With MACE-MPA-0+D3(BJ) (machine-learned potential), we obtain for Be<sub>2</sub>SeTe (I-42d) an E<sub>f</sub> of -0.51 eV per atom.
Calculations on Ba2SiF8 (C2/m) with SevenNet-0 (machine-learned potential) yield an E<sub>f</sub> of -3.55 eV per atom.
With SOGGA, we obtain for Mg3ZnSeTe3 (Cm) an E<sub>f</sub> of -0.71 eV per atom.
With BEEF-vdW, we obtain for PtZn<sub>2</sub>Al (P4/mmm) an E<sub>f</sub> of -0.39 eV per atom.
With DFT-LDA, we obtain for Pt2TeSSe2 (C2/m) (remark: doubtful: it includes the strain energy of another functional's geometry) an E<sub>f</sub> of -0.40 eV per atom.
Calculations on TiNbAl<sub>6</sub> (P4/mmm) with vdW-DF3-opt1 yield an E<sub>f</sub> of -0.42 eV per atom.
With r²SCAN+D3(BJ), we obtain for BeGeN<sub>2</sub> (I-42d) (remark: doubtful: it includes the strain energy of another functional's geometry) an E<sub>f</sub> of -0.79 eV per atom.
Calculations on Sr<sub>2</sub>SnO<sub>3</sub>F<sub>2</sub> (P4/nmm) with BLYP (remark: doubtful: it includes the strain energy of another functional's geometry) yield an E<sub>f</sub> of -2.84 eV per atom.
Calculations on SrH<sub>2</sub>CdO<sub>2</sub>Cl<sub>2</sub> (P3m1) with mBEEF yield an E<sub>f</sub> of -1.78 eV per atom.
With PET-MAD-S 1.6 (machine-learned potential), we obtain for BaMg<sub>4</sub>Sn<sub>2</sub>Si (P4/mmm) an E<sub>f</sub> of -0.42 eV per atom.
With GGA-PBEsol, we obtain for La2ScGe2 (Immm) an E<sub>f</sub> of -0.79 eV per atom.
Calculations on SnGe<sub>3</sub> (R-3m) with r²SCAN yield an E<sub>f</sub> of 0.05 eV per atom.
With MACE-MPA-0 (machine-learned potential), we obtain for NbCu<sub>5</sub> (F-43m) an E<sub>f</sub> of 0.10 eV per atom.
With PET-OMat-S (machine-learned potential), we obtain for Na<sub>2</sub>AcYS<sub>4</sub> (P2/m) an E<sub>f</sub> of -1.83 eV per atom.
With TM, we obtain for MoCd4 (Im-3m) an E<sub>f</sub> of 0.79 eV per atom.
With r²SCAN, we obtain for MgCdZn<sub>3</sub>O<sub>5</sub> (Imm2) an E<sub>f</sub> of -1.76 eV per atom.
With SevenNet-l3i5 (machine-learned potential), we obtain for Nb<sub>2</sub>VFe<sub>3</sub>Ir<sub>3</sub>Ni<sub>3</sub> (P-1) an E<sub>f</sub> of -0.29 eV per atom.
Calculations on In<sub>5</sub>Al<sub>3</sub>As<sub>4</sub>Sb<sub>4</sub> (R3m) with r²SCAN yield an E<sub>f</sub> of -0.32 eV per atom.
With r²SCAN, we obtain for WRuCu<sub>2</sub> (Cmcm) an E<sub>f</sub> of 0.21 eV per atom.
Calculations on AsSeBr (P21/m) with r²SCAN+D3(BJ) yield an E<sub>f</sub> of -0.38 eV per atom.
With r²SCAN, we obtain for Ag<sub>2</sub>Au (Immm) an E<sub>f</sub> of -0.06 eV per atom.
With HSE, we obtain for BaSrIrNiO<sub>6</sub> (F-43m) an E<sub>f</sub> of -1.78 eV per atom.
With BLYP, we obtain for CuIn<sub>4</sub>Sb<sub>4</sub>S (R3m) (remark: doubtful: it includes the strain energy of another functional's geometry) an E<sub>f</sub> of -0.10 eV per atom.
With HSE, we obtain for Rh3Ni (P-6m2) (remark: not the ground state; doubtful: it includes the strain energy of another functional's geometry) an E<sub>f</sub> of 0.17 eV per atom.